crystal & space group & system & method & remark & formation energy [eV] \\
\hline
Mo4Ti3ZrSi8 & No. 5 & neutral Zr antisite on the Ti site (site 1 of 2), supercell size: 32 atoms, reference: pure elements & PBE & doubtful: it includes the strain energy of another functional's geometry & 0.3 \\
GeSi13 & No. 160 & neutral Si-site vacancy (site 10 of 13), Si-rich environment, 42 atoms per supercell & PBE & - & 3.5 \\
Fe3CoB2 & Fmm2 & neutral Co-on-Fe antisite (next to 4 B, 4 Co and 7 Fe), 36-atom cell, from the pure elements & PBE & - & 0.1 \\
Ta2LiKO6 & No. 25 & neutral H in an interstitial position, supercell size: 30 atoms, reference: pure elements & PBEsol & - & 0.5 \\
SrBaSb4O12 & No. 10 & neutral O-site vacancy (site 3 of 4), supercell size: 36 atoms, reference: pure elements & MACE-MPA-0 (machine-learned potential) & - & 4.1 \\
B2 nickel monoaluminide & No. 221 & neutral Ni-site vacancy, Ni-rich environment, 32 atoms per supercell & PBEsol & - & 1.2 \\
PdCo3Si4 & No. 146 & neutral Co antisite on the Pd site, supercell size: 32 atoms, reference: pure elements & PBE & doubtful: it includes the strain energy of another functional's geometry & -1.3 \\
Zn2SSe & No. 160 & neutral S antisite on the Se site, supercell size: 28 atoms, reference: pure elements & r2SCAN & - & -0.3 \\